Computed values

a free-standing (201) film of 5 cation layers cut from antipolar orthorhombic (Pbca) Hf0.5Zr0.5O2 (indexed on a 10.0 × 5.2 × 5.1 Å cell, Hf and Zr in alternate planes, bare) was studied in r2SCAN+rVV10 (remark: not checked against measurements; it may have no barrier to the lower form; only metastable), where its average M–O_2c bond length at the higher-vacuum-level surface equals 2.00 angstrom, its mean Bader charge qB of oxygen with 2 cation neighbours at the face where the vacuum level is higher equals -1.26 e, its average M–O_3c bond length at the higher-vacuum-level surface equals 2.12 angstrom and its mean Bader charge qB of oxygen with 3 cation neighbours at the face where the vacuum level is higher equals -1.30 e.